{"formula": "TaMoO4", "sg": "I41md", "xc": "r²SCAN+U", "largest atomic moment [μB]": 1.69, "magnetisation [T]": 0.00, "lead of parallel spins over the best other order [meV per magnetic atom]": -9.1}
{"formula": "CsCl5", "sg": "I4/mmm", "xc": "HSE06", "calculated band gap [eV]": 3.21}
{"formula": "LiSrN2", "sg": "Amm2, No. 38", "xc": "r2SCAN", "density [g/cm³]": 3.85, "energy above competing phases [meV/atom]": 166, "cohesive energy [eV/atom]": 3.67, "states at Fermi level [per eV per atom]": 0.32}
{"formula": "Ba3MnFeO5(OH)2", "sg": "P1, No. 1", "xc": "r²SCAN+rVV10", "energy of formation [eV/atom]": -2.32}